DFT results

With hybrid DFT (HSE06), we obtain for Mg2Pd2Ga [Immm] a lowest optical phonon at the zone centre (negative if imaginary) of 74.01 cm⁻¹.